Calculated properties

| crystal | symmetry | method | formation energy [eV per atom] |
|---|---|---|---|
| HgZr4(PO4)6 | R-3 | r²SCAN | -2.81 |